Simulation summary

crystal & space group & system & method & result & observed \\
\hline
MnGe & P213 & (001) surface, 7.0 Å film & DFT-PBEsol & work function 4.42 eV & - \\
AlGaTi₂ & No. 65 & - & DFT-PBE & lattice parameter a 5.613 Å; lattice constant b 8.066 Å; c-axis length 2.820 Å & - \\
TaTiSi₂ & No. 166 & - & PET-OMat-S (machine-learned potential) & minimum optical phonon frequency ω_min at the Γ point (imaginary modes negative) 155.9 cm-1 & - \\
ZnMg₂O₃ & No. 164 & neutral Zn vacancy, calculated in a cell of 24 atoms & DFT-PBEsol & average outward breathing displacement of the defect's nearest neighbours 0.084 Å; largest atomic shift in the host crystal 0.097 Å & - \\
Si₃H & - & isolated sheet, Br substitution at the outermost H sites & DFT-r2SCAN & IP 5.62 eV & - \\
Na3Ag2Cl5 & Immm & - & DFT-PBEsol & minimum optical phonon frequency ω_min at the Γ point (imaginary modes negative) 36.70 cm-1 & - \\
Al₅P₂As₃ (11-20) & No. 160 & 6.0 Å thick & PBE+D4 & electron affinity χ 5.06 eV & - \\
Ga₄YLi & No. 187 & - & rev-vdW-DF2 & average DOS within approximately ±0.4 eV of the Fermi level 0.119 states/eV per atom & - \\
ferroelectric NbLiO₃ & No. 161 & - & DFT-PBE & calculated smallest valence-to-conduction band gap at the same k-point 3.537 eV & smallest direct gap 3.8 eV (single crystal, optical absorption) \\
NaC & I41/acd & (110) surface, 7.2 Å film & PBE+D4 & IP 4.97 eV & - \\
Pt₂ZrHfSe₈ & No. 12 & - & PBE+D3(BJ) & mean bond length at the Hf site for 6-fold coordination 2.661 Å; mean bond length at the Zr site for 6-fold coordination 2.682 Å & - \\
Sb₈TeS₁₁ & - & isolated sheet & DFT (LDA) & ΔH_f -0.23 eV per atom & - \\